Computed values

compound	system	functional	remark	quadrupole coupling C_Q of ¹⁷O [MHz]
a-InGaZnO$_4$ (cooling rate 270 K/ps)	O atom (bonded to 2 In and 1 Ga at 1.82 to 2.18 Å), sample 1, generated by quenching, no defect introduced	r²SCAN with semicore states	such values missed their lab check; a learned potential made the glass	5.88